Q: What does r2SCAN+rVV10 give for rocksalt AlN with O on 6.25% of the anion sites and compensating vacancies on 2.08% of the cation sites (Al47N45O3 supercell, cell shape and volume relaxed to zero stress)?
A: The cell volume per cation is 16.37 Å³.

Q: What does HSE06 on r2SCAN geometries give for an H atom (neighbours Zn at 1.68 Å (which has 4 O), Zn at 1.99 Å (4 O); nearest O at 2.35 and 2.55 Å) at interstitial H (charge 0; as H on metal; nearest metals Zn at 1.7 Å, Zn at 2.0 Å, Zn at 2.5 Å, In at 2.6 Å and Zn at 3.0 Å) in amorphous In-Ga-Zn oxide (In:Ga:Zn = 5:1:6) (remark: a learned potential made the glass; the structure isn't a minimum in HSE06; this form is never the stable one in HSE06)?
A: The integrated s spin density within the atom's PAW sphere is 0.195 electrons.

Task: estimate the PBEsol + defect scattering theory result for Al2Y (Fd-3m) (remark: not checked against measurements; this defect holds the excess only above a site fraction of about 5e-13 at 400 °C).
Answer: ρ0 per at.% excess Y (dilute limit, Y_Al antisites) 48.8 μΩ cm

Task: estimate the HSE06 on r2SCAN geometries result for an O atom (bonded to 2 Ga and 1 Zn; 3.01 Å from the defect) at an O vacancy holding one H (charge -1; as H on metal; the missing O was bonded to 1 In, 1 Ga and 1 Zn; nearest metals Zn at 1.8 Å, In at 2.3 Å, Ga at 2.8 Å, Zn at 3.2 Å and Ga at 3.5 Å) in amorphous In-Ga-Zn oxide (In:Ga:Zn = 1:3:2) (remark: such values missed their lab check; a learned potential made the glass; metals trap two of the electrons, and in HSE06 such forms are almost never as stable as charge +1; includes a lasting rearrangement of the glass).
Answer: ¹⁷O quadrupolar coupling constant C_Q 5.74 MHz

Q: What does transition-state theory on r2SCAN+rVV10 give for the reaction O-H* + MoO2Cl2 → O-MoO2Cl* + HCl at a full inhibitor layer of acetylacetone (enol) (bound by Hacac + OH* → C5H7O2* + H2O; 3.0 per nm²) on hydroxylated m-ZrO2(-111) with 4.5 bridging OH/nm² (1.33 nm² supercell, gas pressure 10 Pa) (remark: not checked against measurements; with estimated vibrations)?
A: The log10[k_des(product) (s⁻¹)] at 400 °C is 11.6 and the log10 of the reactive sticking coefficient at 400 °C is -7.6.

Q: What does HSE06-D3(BJ) on r2SCAN+rVV10 geometries give for an antiparallel bilayer of H-MoTe2 midway between AbA BaB and AbA CbC stacking (stacking listed bottom to top, anions in uppercase) (remark: not checked against measurements; sensitive to the layer spacing, which this method didn't relax)?
A: The energy relative to AbA BaB stacking is 68.70 meV per unit cell.

Task: estimate the HSE06 result for one excess H2O in molecular or dissociated (2 OH) form in a-InGaZnO (In/Ga/Zn = 2/1/1) (at a site beside a void where it rests at charge 0 as a whole molecule, with O bonded to Zn at 2.11 Å, Fermi level at the conduction band minimum, against water vapour) (remark: a learned potential made the glass; not checked against measurements, and a related check on crystals missed; without dispersion; one site in one model).
Answer: energy of formation for charge state 0 -0.89 eV

Task: estimate the RPBE on rescaled r2SCAN geometries result for a free-standing 1.82 nm thick (110) film of nickel monoaluminide (Pm-3m) (9 atomic planes, ordered array of 8.6 N adatoms per nm² on the upper surface) (remark: not checked against measurements).
Answer: nitrogen adsorption energy ΔE_ads per adatom (referenced to ½ N2, negative if favorable, without zero-point correction) 0.65 eV

Task: estimate the r2SCAN-D4//ωB97X-D3(BJ) result for the gas-phase reaction Hf(N(CH3)2)3Cp + Si(NH2)4 → Hf(NHSi(NH2)3)(N(CH3)2)2Cp + HN(CH3)2 (second reactant: a molecular model of an amino group; surface modeled: silicon nitride) (remark: not checked against measurements; the new group bends back onto the metal, which a surface may not allow).
Answer: ΔrH(298 K) -17.8 kJ/mol

Q: What does r2SCAN with HSE06 band edges give for a Cu_Al center in alpha-aluminum oxide (R-3c) (remark: such peaks were too low in GaN; this method missed its lab check on levels)?
A: The vertical emission energy for radiative electron capture by the 0 state is 3.87 eV.

Task: estimate the harmonic transition-state theory on optB88-vdW//rev-vdW-DF2 result for the reaction cyclo[CH(O)CHCHCHCH]* → CHCHCHCH(CH)O* on Mo(111) (remark: the same calculation in rev-vdW-DF2 missed its lab check on barriers).
Answer: log10 of the forward rate constant in s⁻¹ at 200 °C 3.5, log10 of the forward rate constant in s⁻¹ at 300 °C 5.2, log10 of the forward rate constant in s⁻¹ at 400 °C 6.4 and log10 of the reverse rate coefficient in s⁻¹ at 300 °C 3.9

Q: What does optB88-vdW//rev-vdW-DF2 give for the reaction TaH3(Cp)* → TaH3* + (Cp)* on Si-terminated TaSi2(10-12) (remark: this method puts whole depositions too far uphill; the surface itself rearranges)?
A: The reaction energy at infinite separation of the adsorbed species is 1.39 eV.

Q: What does r2SCAN+rVV10 give for the reaction RuCp2 → C10H9Ru* + H* (by C-H scission; RuCp2 = bis(cyclopentadienyl)ruthenium) on Cu2O(100) with 5.6 bridging OH per nm² (a model of copper's native oxide) (1.43 nm² cell)?
A: The Bader charge of the reacting Cu atom at the transition state is 0.48 e, the Bader charge of the reacting O atom at the transition state is -1.19 e, the Bader charge of the reacting C atom at the transition state is -0.44 e and the Bader charge of the reacting H atom at the transition state is 0.45 e.

Q: What does DD-RSH-CAM give for a Mo_Al center in zinc blende aluminium phosphide (F-43m)?
A: The zero-phonon transition energy for hole capture by the q = 0 defect is 1.53 eV, the Franck–Condon relaxation energy on hole trapping by the 0 charge state is 0.30 eV, the mean phonon energy of the q → q + 1 hole-capture transition with q = 0 is 41 meV, the lower bound on the Huang–Rhys factor S for hole capture in charge state 0 is 7.2, the classical hole capture barrier (q = 0) is 1.28 eV and the luminescence peak if a centre of charge 0 captures a hole radiatively is 1.23 eV.

Task: estimate the scalar-relativistic ωB97M-V result for an isolated pair of neutral N and Cd atoms (lowest electronic state found, head-on collision, by centre-of-mass energy) (remark: not checked against measurements).
Answer: r_min(E = 1 eV) 1.820 angstrom, r_min(E = 3 eV) 1.615 angstrom, r_min(E = 10 eV) 1.362 angstrom, r_min(E = 30 eV) 1.119 angstrom, r_min(E = 100 eV) 0.856 angstrom and r_min(E = 300 eV) 0.644 angstrom

Q: What does r2SCAN+rVV10 give for the etch step (*O)3Si(OH) + SF4(g) → (*O)3SiF + SF3(OH)(g) (SF4 replacing OH) on amorphous SiO2 (4.1 OH/nm²) (starting geometry around one Si atom: Si-O bonds of 1.59, 1.61, 1.64 and 1.65 Å, in a cell of 1.45 nm²) (remark: not checked against measurements; a better way to the gas may need less; one patch of a glass that a learned potential made; one site of one small amorphous model; the surface is metastable, as it has a lower form)?
A: The desorption energy of the product molecule is 0.28 eV.